[r²SCAN] alpha-quartz SiO2 in #154, carbon–fluorine defect pair (CO–FO), μ_tot(q = 0) = 1 μB, μ_tot(q = -1) = 0 μB (remark: this method missed its lab check): transition level ε(0/-) measured from the VBM = 3.63 eV, transition level ε(0/-) measured down from the CBM = 2.97 eV
[HSE06 ΔSCF on r2SCAN geometries] amorphous InGaZnO_x (In/Ga/Zn molar ratio 1/2/1), In atom (neighbours O at 2.16, 2.16, 2.19, 2.24, 2.32 and 2.50 Å; nearest metal Zn at 2.99 Å), non-defective cell, melt-quench realization 7 (remark: not checked against measurements; a learned potential made the glass): In 3d core-level binding energy shift relative to the In average in the defect-free film = 0.62 eV
[PBEsol on HSE06 geometries] polar orthorhombic HfO2 in #29, titanium–vacancy defect pair (TiHf–VO), charge +1, spin 1/2, on the O site with 4 Hf at a mean 2.18 Å, about C1 symmetry, nucleus: O with 1 Ti at 1.91 Å and 2 Hf at 2.12 to 2.13 Å, 1.91 Å from the atom with the most spin (remark: the electron may be partly the host's own): Fermi contact hyperfine coupling a_iso of ¹⁷O = 3.16 MHz, anisotropic ¹⁷O hyperfine coupling constant b (A∥ = a + 2b) = -0.78 MHz, ¹⁷O NQCC = 1.38 MHz, Voronoi spin population of the atom = -0.002 electrons
[r2SCAN molecular dynamics] surface formed when 8.5 H atoms per nm² are added to clean Si(100) with p(2×2) dimer buckling, recoil ejection of H from the surface, momentum imparted along the outward normal to the topmost atom, H, held to the surface by 1 H-Si bond, 1.18 nm² surface cell at 0 K (remark: this method missed its lab check on differences between elements' cohesive energies; from the kinematics of one elastic head-on hit from behind, so not a sputtering threshold): minimum He ion energy needed to transfer the threshold recoil energy = 5.61 eV, minimum Ne ion energy needed to transfer the threshold recoil energy = 19.9 eV, minimum Ar ion energy needed to transfer the threshold recoil energy = 37.5 eV, minimum Kr ion energy needed to transfer the threshold recoil energy = 76.7 eV, minimum Xe ion energy needed to transfer the threshold recoil energy = 119 eV, min. e-beam energy for threshold recoil = 1.66 keV
[r2SCAN+rVV10] tetragonal (P4mm) KNbO3(001) sandwiched between NbO2-terminated SrNbO3(001) electrodes under short-circuit conditions, 17 cation planes thick, ending in KO, cubic perovskite SrNbO3 strained to fit the film, started as one domain, polarity named as it started (remark: not checked against measurements): mean bulk cation–anion polar displacement along the out-of-plane direction = 0.14 angstrom
[transition-state theory on r2SCAN+rVV10 with rev-vdW-DF2's prefactor] a single Pb adatom on bare TiN(111), ending in Ti (remark: this method missed its lab check on barriers; the program warned about an electronic state; the slab's magnetism may be an artefact; only a scale, as the barrier is under 3 kT): jump rate per path along the easiest diffusion direction at 25 °C = 7.1e+10 s⁻¹, jump rate per path along the easiest diffusion direction at 100 °C = 1.2e+11 s⁻¹, jump rate per path along the easiest diffusion direction at 250 °C = 2.2e+11 s⁻¹, jump rate per path along the easiest diffusion direction at 400 °C = 3e+11 s⁻¹
[harmonic transition-state theory on r2SCAN+rVV10//rev-vdW-DF2] elementary step Zr(C2H4)F3* → ZrF3* + C2H4* on the Al-terminated D0₂₃-ZrAl3(110) slab (remark: the same calculation in rev-vdW-DF2 missed its lab check on barriers; the saddle has no imaginary mode on a rigid slab): log10(kf/s⁻¹) at 200 °C = -0.6, log10(kf/s⁻¹) at 300 °C = 1.9, log10(kf/s⁻¹) at 400 °C = 3.6, log10 of the site-normalized backward rate constant in s⁻¹ at unit coverages, 300 °C = 7.3
[r2SCAN+rVV10 + harmonic transition-state theory on rescaled rev-vdW-DF2 geometries and vibrations] indiffusion of atomic nitrogen at the silicon/titanium-terminated TiSi(210) surface, axes b < c < a, the most weakly bound atom of an adsorbed layer of 5.1 N atoms/nm² (5 per cell), with the others left on the surface, from its most stable site up to 2.15 Å deep to that 2.15 to 4.3 Å deep (remark: not checked against measurements): decadic logarithm of the 200 °C rate coefficient in s⁻¹ = -5.9, decadic logarithm of the 300 °C rate coefficient in s⁻¹ = -2.6, decadic logarithm of the 400 °C rate coefficient in s⁻¹ = -0.3
[HSE06 on r2SCAN geometries] amorphous In-Zn oxide (In:Zn = 1:2), O atom (bonded to 3 In and 1 Zn; 3.92 Å from the defect) at an O vacancy (charge +2; the missing O was bonded to 4 Zn; nearest metals Zn at 2.0 Å, Zn at 2.1 Å, Zn at 2.3 Å, Zn at 2.5 Å and Zn at 3.5 Å) (remark: such values missed their lab check; a learned potential made the glass; includes a lasting rearrangement of the glass): ¹⁷O C_Q = 1.78 MHz
[r²SCAN] HfZrO4 in #7, nitrogen interstitial (N_i), M_tot = 0 μ_B at q = +5, M_tot = 1 μ_B at q = +4, metastable state at q = +5 (remark: one charge is never the lowest (negative U); an unsure charge correction; one charge would lose its carrier to a band; a lower structure may be missing; the host also self-traps holes; such energies were too low in their lab check): vertical valence-band-to-defect transition energy, initial charge +5 = 1.05 eV
[r²SCAN] amorphous InGaZnO_x (In/Ga/Zn molar ratio 2/1/1), O atom (bonded to 2 In and 2 Zn; 2.49 Å from the defect) at an O vacancy with one H 2.6 Å away (charge -1; as H on metal; the missing O was bonded to 2 In and 2 Zn; the metals nearest to the vacant site are Zn at 1.6 Å, In at 1.9 Å, In at 2.1 Å, Zn at 2.5 Å and Zn at 3.5 Å) (remark: not checked against measurements; a learned potential made the glass; metals trap two of the electrons, and in HSE06 such forms are almost never as stable as charge +1; without the cell's charged background, about 0.2 eV higher per unit of positive charge; with the core hole its sign may differ): initial-state O 1s core-level shift (CLS) from the mean O binding energy in the defect-free film = 0.53 eV, initial-state O 1s core-level shift (CLS) from the same atom's binding energy in the pristine structure = 0.25 eV
[LC-ωPBE-D3(BJ)/SMD//B3LYP-D4] aqueous-phase silicon–nitrogen bond scission by two HF in silicon nitride modeled as the Si(NHSiH3)F2-NHSiH3 cluster, associative route in 1 M pre-associated etchant with 3 extra explicit solvent waters (remark: this method missed its lab check; ωB97M-V's Si-N barriers are far below those from measured etch rates): Gibbs free energy barrier at 25 °C (largest rise from the reactants or any preceding minimum) = 48.6 kJ mol⁻¹, log₁₀(k_TST/s⁻¹) per bond (25 °C, [preassociated etchant] = 1 M) = 4.3
[r²SCAN] amorphous InGaZnO_x (In/Ga/Zn molar ratio 3/2/1), O atom (bonded to 1 In and 2 Ga; to 2 In and 2 Ga without the defect; 1.54 Å from the defect) at an O vacancy (charge +2; the missing O was bonded to 1 In and 2 Ga; nearest metals Ga at 1.9 Å, Ga at 2.1 Å, In at 2.1 Å, In at 3.3 Å and Ga at 3.5 Å) (remark: such values missed their lab check; a learned potential made the glass; includes a lasting rearrangement of the glass): ¹⁷O C_Q = 4.80 MHz, EFG tensor asymmetry = 0.78
[HSE06 (partly with r2SCAN force constants) + T-matrix and Boltzmann transport] m-ZrO2, iron interstitial (Fe_i), 1 × 10^20 defects per cm^3, each with charge +3 and 3 unpaired electrons, no scattering by free carriers, mean over crystal directions (remark: the same calculation in r2SCAN missed its lab check on dopants that give free carriers; the defect's scattering is probably a little low; leaves out scattering by the defect's spin or reorientation; the host's anharmonic force constants fit less well than usual): LTC at 300 K with a 20 nm boundary MFP = 4.40 W m⁻¹ K⁻¹, LTC at 300 K with a 100 nm boundary MFP = 6.20 W m⁻¹ K⁻¹, LTC at 300 K with a 1000 nm boundary MFP = 8.04 W m⁻¹ K⁻¹
[PBEsol on HSE06 geometries] Si2N2O in Cmc21, Cr on Si's site, charge 0, spin 1, about C1 symmetry, nucleus: Si with 1 O at 1.62 Å and 3 N at 1.72 Å, 3.06 Å from the atom with the most spin: Voronoi spin population of the atom = 0.010 electrons
[r2SCAN+rVV10] α-Al2O3(0001) hydroxylated to 15.3 bridging OH/nm², reaction O-H* + B(OEt)3 → O-B(OEt)2* + EtOH (first ligand exchange), simulation cell of area 1.37 nm²: final length of the B-O bond formed in the reaction = 1.34 angstrom
[PBEsol] clean (110) surface of molybdenum, band of the C-H stretch of CH3 bonded to Mo and Si (the higher in wavenumber of 2 such; 2 modes per cell) at the reacting site before the step Cl* + SiMe3* → SiMe3Cl (earlier: SiMe3Cl dissociates at its bond to Cl), simulation cell of 1.1 nm² (remark: not checked against measurements): surface-normal component of the infrared intensity per cell = 3.1 km/mol
[HSE06 on r2SCAN geometries] amorphous oxide of In and Zn in the atomic ratio 5:1, O atom (bonded to 4 In; to 3 In without the defect; 2.90 Å from the defect) at an O vacancy holding one H (charge -1; as H on metal; the missing O was bonded to 4 In; nearest metals In at 1.9 Å, In at 2.0 Å, In at 2.3 Å, In at 2.9 Å and Zn at 3.7 Å) (remark: such values missed their lab check; a learned potential made the glass; it may ionize in a larger cell; metals trap two of the electrons, and in HSE06 such forms are almost never as stable as charge +1): ¹⁷O C_Q = 3.76 MHz
[r2SCAN ΔSCF on r2SCAN+rVV10 geometries] clean (111) surface of aluminum, surface Al atom (bonded to 9 Al, and to Ga of the adsorbate; level with the adsorbate-free surface's top heavy atom; one of 3 alike) beside the adsorbed product of the step GaMe3 → GaMe2* + Me*, adsorbed at an areal density of 0.91/nm² (remark: its lab check passed, but had no case like this; the product may have lower forms): Al 2p3/2 core-level binding energy relative to EF (calibrated against one experimental peak) = 72.60 eV, ΔEB(Al 2p3/2) relative to the substrate line = -0.05 eV, initial-state component of the Al 2p3/2 binding energy shift with respect to the substrate line = 0.04 eV, screening component of the substrate-referenced aluminum 2p3/2 binding-energy shift = -0.09 eV
[rev-vdW-DF2] clean (110) surface of tantalum, band of the bend of CH bonded to two C and Ru (mixed with the C-C stretch of CH bonded to two C and Ru; the 4th highest in wavenumber of 6 such; 2 modes per cell) at the reacting site after the step RuCp2 → Ru(C5H5)* + C5H5*, simulation cell of 1.2 nm² (remark: not checked against measurements; the product may have lower forms): surface-normal component of the infrared intensity per cell = 0.6 km/mol
[r²SCAN] TaN in P-62m, Be migration by the interstitial mechanism: q_Bader(Be) at the transition state = 1.12 e, transition-state beryllium magnetic moment = 0 μB, relaxation volume at the saddle point = 8.3 Å3, closest Be-N contact in the saddle-point configuration = 1.60 angstrom, closest Be-Ta contact in the saddle-point configuration = 2.06 angstrom
[PBEsol] yttrium-doped Hf0.25Zr0.75O2 in the polar Pca2_1 phase, Y on 6.25% of cation sites with compensating V_O on 1.56% of O sites, 0 GPa, Zr23Hf7Y2O63 quasirandom supercell, single configuration, single domain, 1-axis on the long axis, 3-axis on the polarization vector as defined from cubic fluorite (remark: not checked against measurements): piezoelectric constant e33 = -1.36 C/m2, piezoelectric constant e31 = -1.20 C/m2, piezoelectric constant e32 = -1.58 C/m2, piezoelectric constant e15 = -0.18 C/m2, piezoelectric constant e24 = 0.71 C/m2
[rev-vdW-DF2] (111) face of bare rhodium, ordered monolayer of the thiol C6H5F9S (R-SH → RS* + ½ H2, R = 1H,1H,2H,2H-perfluorohexyl) (remark: this kind of calculation missed its lab check): grafting density giving the lowest per-molecule energy (of 2.3, 2.68 and 3.22) = 2.68 molecules/nm²
[HSE06] rutile TiO2, osmium replacing titanium (OsTi), charge 0, spin 1, about D2h symmetry, nucleus: O with 1 Os at 1.95 Å and 2 Ti at 2.00 Å, 1.95 Å from the atom with the most spin, mean of 2 alike: Fermi contact hyperfine coupling a_iso of ¹⁷O = -0.04 MHz, anisotropic ¹⁷O hyperfine coupling constant b (A∥ = a + 2b) = 4.26 MHz, ¹⁷O NQCC = -3.44 MHz, asymmetry parameter of the electric-field-gradient (EFG) tensor = 0.62, Voronoi spin population of the atom = 0.113 electrons, p-projected spin magnetization within the atom's PAW sphere = 0.063 electrons